orthorhombic Zn2NI in Pnma | DFT-PBE | computed least direct gap 1.72 eV
orthorhombic Ca2PN3 in Cmce | the Wannier-Mott model (on r2SCAN's masses and permittivity) (remark: by the Wannier-Mott model) | computed binding energy of the exciton that the optical gap counts 0.20 eV
monoclinic Hg3Tl2S4 in C2/c | r2SCAN+rVV10 | formation energy -0.29 eV/atom
La5CoSi4 in P-1 | DFT (r2SCAN) | volume 25.7 Å³/atom
monoclinic La2Na2O2I5 in C2/m | DFT (r2SCAN) | volume 30.9 Å³/atom
monoclinic NbCuI6 in P2/m | r2SCAN+rVV10 | volume 35.8 Å³/atom
triclinic Al2H3P3O12 in P1 | DFT (r2SCAN) | density 2.15 g/cm³ | energy above competing phases 23 meV/atom | cohesive energy 5.27 eV/atom
LiNiCoF6 in Cmmm | r2SCAN+U | magnetic moment 0.22 μB/atom
tetragonal VSr2O3Cl in P4/nmm | r2SCAN+rVV10 | computed band gap 0.00 eV
hexagonal Eu2CaH6 in P-62m | r2SCAN+U, with Eu²⁺ and U = 5 eV | position of the lowest empty 4f level by r2SCAN+U 11.2 eV | position of the highest filled 4f level by r2SCAN+U 1.0 eV
monoclinic ThC2O6 in C2/c | r2SCAN+rVV10 | magnetic moment 0.00 μB/atom
tetragonal ScRbSiO4 in I-4 | DFT (r2SCAN) | density 2.79 g/cm³ | energy above competing phases 33 meV/atom | cohesive energy 6.07 eV/atom
orthorhombic GaCu3Li2Si2 in Amm2 | DFT (r2SCAN) | density 4.66 g/cm³ | cohesive energy 3.49 eV/atom | states at Fermi level 0.23 per eV per atom
rhombohedral MgKH3 in R-3 | hybrid DFT (HSE06) | magnetic moment 0.00 μB/atom
trigonal PdRb2C2 in P-3m1 | DFT-PBE | magnetic moment 0.00 μB/atom
monoclinic KAsSe2 in Cc | hybrid DFT (HSE06) | computed least direct gap 2.53 eV